Simulation summary

r2SCAN run on Sr2PdPtIn4 (Amm2, no. 38) finished: ε_1 at 633 nm = -1.4, Im(ε) at 633 nm = 15
r2SCAN shifted to the HSE06 gap+SOC run on alpha-UOF4 finished: index of refraction at 589 nm for light polarized perpendicular to the c-axis = 1.66, refractive index n in the crystallographic c direction at λ = 589 nm = 1.71